Calculated properties

Ta3Ir (Pm-3n); vdW-DF-C09; density of states within about 0.4 eV of the Fermi level: 0.569 states/eV per atom
CdGePAs (Cc), (010) surface, 4.1 Å film; r²SCAN; ionization potential: 5.64 eV
Ba₂Sr₂Ga₁₂AlIn₃ (No. 107); r²SCAN; theoretical band gap: 0.00 eV
pyrochlore lutetium dititanate (No. 227); PBEsol; volume: 11.3 Å³ per atom
intermetallic CaAuZn₃(100) surface (No. 107), d_slab = 8.1 Å; HSE06; theoretical band gap: 0.00 eV
intermetallic Au₁₂AgZn₃ (No. 123); BEEF-vdW; density of states within about 0.4 eV of the Fermi level: 0.286 states/eV per atom
intermetallic InGa₄Al(110) surface (No. 12), d_slab = 11.8 Å; BEEF-vdW (remark: doubtful: it includes the strain energy of another functional's geometry); surface energy: 0.41 J/m²
Ti₃SiGe₂ (No. 194), tantalum substituting for titanium (Ta_Ti) (next to 6 Ge), substitution level 1/18; HISS; density of states within about 0.4 eV of the Fermi level: 0.237 states/eV per atom
Ba₄Sr₄Cu₃AgSb₄ (No. 215); r²SCAN; volume: 33.0 Å³ per atom
BaPt2GeBi (P21/m), (010) surface, 4.7 Å film; PBEsol; density of states within about 0.2 eV of the Fermi level: 0.556 states/eV per atom
Ga2Al3Sb2P3 (Cm); PBEsol; hole mass (harmonic mean over directions): 0.301 m_e; energy of mixing from Ga2Al3Sb5 and Ga2Al3P5 in the Cm structure: 26.76 meV/atom
intermetallic CaAu₅Ga₂ (No. 71); r²SCAN; density of states within about 0.4 eV of the Fermi level: 0.357 states/eV per atom
NbMoSe₂Te₂ (No. 187), neutral molybdenum on the tellurium site (Mo_Te), 24-atom supercell, elemental reference states; PET-MAD-S 1.6 (machine-learned potential) (remark: doubtful: it includes the strain energy of another functional's geometry); formation energy: 3.66 eV
intermetallic ScPt₄Al₃ (No. 166), neutral vacancy on the scandium sublattice (V_Sc), 32-atom simulation cell; r²SCAN; density of states within about 0.4 eV of the Fermi level: 0.326 states/eV per atom
Ni₂Si (dinickel silicide) (No. 225), (111) surface, d_slab = 15.2 Å; LDA (remark: doubtful: it includes the strain energy of another functional's geometry); surface energy: 1.70 J/m²
copper antimonide (Cu₂Sb₃) (No. 167), (112̄0) surface, d_slab = 14.0 Å; HSE06; work function: 4.63 eV
cesium titanium antimonide (Cs₂TiSb₂) (No. 72), neutral cesium self-interstitial (Csᵢ), 30-atom simulation cell; LDA; net spin moment of the cell: 0.993 μB; largest spin moment on one atom: 0.364 μB
hafnium zirconium aluminum carbide (HfZr₃Al₂C₂) (No. 156), germanium substituting for carbon (Ge_C) (next to 6 Zr), substitution level 1/8; r²SCAN; density of states within about 0.4 eV of the Fermi level: 0.364 states/eV per atom
Sc3GaO6 (R-3), Sn substituting for Ga (site 1 of 2), 1 in 4; HSE06 (remark: doubtful: it includes the strain energy of another functional's geometry); substitution energy: 4.33 eV
intermetallic Hf₂Ru(110) surface (No. 123), d_slab = 6.8 Å; HISS; work function: 4.20 eV
palladium copper oxide (Pd₃CuO₆) (No. 146), neutral hydrogen interstitial (Hᵢ), 40-atom simulation cell; HISS; density of states within about 0.4 eV of the Fermi level: 0.304 states/eV per atom
Cs2CaCd2S4 (C2/m); PET-OMAD-S (machine-learned potential); volume: 27.9 Å³ per atom
titanium silicide (Ti₂Si) (No. 194), (101̄0) surface, d_slab = 15.2 Å; TASK; work function: 3.81 eV
TeSe₂, two-dimensional (2D) nanosheet; AM05; electron affinity: 5.15 eV
intermetallic Sc₄RuPd₃(110) surface (No. 123), d_slab = 11.3 Å; r²SCAN; mean distance to the nearest neighbour: 2.735 Å; distance between the film's outermost nuclei: 9.276 Å; shortest distance between two atoms: 2.613 Å
intermetallic HfCuGaAl (No. 47), gold substituting for gallium (Au_Ga), substitution level 1/8; PBEsol; substitution energy: 0.34 eV
titanium aluminum nitride (TiAl₃N₄) (No. 139), (100) surface, d_slab = 10.3 Å; r²SCAN; surface energy: 1.48 J/m²
intermetallic Mg₃HfPd₄ (No. 123), neutral magnesium on the palladium site (Mg_Pd) (next to 8 Mg and 6 Pd), 32-atom simulation cell; BEEF-vdW; density of states within about 0.4 eV of the Fermi level: 0.496 states/eV per atom
Ga6NP2As3 (Pm), O substituting for N, 1 in 4; HSE06; theoretical widest gap near the Fermi level: 0.212 eV; theoretical gap between filled and empty levels: 0.000 eV
strontium copper gallium nitride (SrCuGaN) (No. 129), (100) surface, d_slab = 11.2 Å; r2SCAN+SOC; density of states within about 0.2 eV of the Fermi level: 0.240 states/eV per atom
intermetallic WMoIrAg(010) surface (No. 25), d_slab = 20.2 Å; v2-sregTM; work function: 4.99 eV
CoPS (P21/c), (010) surface, 13.4 Å film; HSE06; ionization potential: 5.35 eV